Ge at the Σ5 (210)[001] symmetric tilt grain boundary in fcc Rh, one solute atom per 0.81 nm² by r2SCAN (remark: this method missed its lab check) → segregation energy from a substitutional site in bulk Rh (negative if bound) (most stable site) -0.84 eV
In at the Rh(111)/β-Si₃N₄(0001) coincidence interface, solute in place of Rh, 3.2 Å away from the interface plane, areal density one solute per 1.56 nm², 25:3 cell matching, rotation angle 30°, Si₃N₄ in-plane strains of 2% and 2% by r2SCAN (remark: not checked against measurements; an idealized interface, with no sites tried inside the Si3N4) → segregation energy from a substitutional site in bulk Rh (negative if bound) -0.47 eV
interfacial Mo in the Rh(111)/Ta-TaN(0001) coincidence interface (Ta-terminated TaN, WC structure type), 1 solute per 1.00 nm², 16:13 surface unit cell match, twist angle 13.9°, TaN strain 1.5% and 1.5% by PBEsol (remark: not checked against measurements; an idealized interface, with no sites tried inside the TaN) → segregation energy from a substitutional site in bulk Rh (negative if bound) (most stable site) 0.15 eV
Ta segregant at the O-terminated Rh(111)/SiO₂(0001) coincidence interface (SiO₂ as α-quartz), substituting for Rh 1.4 Å from the interface plane, towards the SiO2, one solute atom per 0.81 nm², matched at 13:4 surface cells, rotated by 13.9°, SiO2 strained by -1.5% and -1.5% by r2SCAN (remark: not checked against measurements; an idealized interface, with no sites tried inside the SiO2; may depend strongly on the coverage) → segregation energy from a substitutional site in bulk Rh (negative if bound) -2.38 eV